## reaction of GaF3 with HBr to form GaBrF2 and HF in the gas phase
ωB97X-D3(BJ) results
Ga-Br distance (new bond in the first product): 2.23 Å
Ga-Br Mayer bond order (new bond in the first product): 1.21
Hirshfeld charge on the Ga in the first product: 0.68 e
H-F distance (new bond in the second product): 0.93 Å
H-F Mayer bond order (new bond in the second product): 0.97